Calculations on Cr substituting for Mn (next to 4 Br and 2 S) in MnSbS2Br in C2/m (25% Cr) with GGA-PBEsol (remark: doubtful: the moment doesn't fit the electron count, so bands are partly filled on this k-mesh) yield a total magnetization of the cell of 18.77 μB and a largest local spin magnetic moment μ_spin of 4.296 μB. With vdW-DF-cx, we obtain for Si substituting for O (next to 1 Mg and 2 Mo) in wolframite-type MgMoO4 in P2/c (1 in 16) a total magnetization of the cell of 0.000 μB and a largest local spin magnetic moment μ_spin of 0.526 μB. With r2SCAN meta-GGA, we obtain for the neutral point defect V_Co in CoCu4Zr in F-43m (supercell of 24 atoms) (remark: doubtful) a total magnetization of the cell of 3.397 μB. With r2SCAN meta-GGA, we obtain for the neutral point defect Cu_Sr in BiCuS3Sr in Cmcm (supercell of 36 atoms) a total magnetization of the cell of 1 μB and a largest local spin magnetic moment μ_spin of 0.311 μB. With GGA-PBEsol, we obtain for the point defect Zn_Mo in powellite (CaMoO4) (1 out of 4) (remark: doubtful: it relaxed to a cell whose proportions differ from the given one's by over 8%) a total magnetization of the cell of 4 μB and a largest local spin magnetic moment μ_spin of 0.650 μB. Calculations on the point defect Mn_In in ZB AsIn (x_Mn = 6.25%) with r2SCAN meta-GGA (remark: doubtful) yield a total magnetization of the cell of 4 μB. Calculations on a neutral O interstitial in FePt2Ni5 in Cmmm (32-atom cell) with r2SCAN meta-GGA (remark: doubtful) yield a total magnetization of the cell of 32.15 μB. With DFT-LDA, we obtain for V substituting for Si in SiS2 in P21/c (1 in 12) a total magnetization of the cell of 1 μB and a largest local spin magnetic moment μ_spin of 0.943 μB.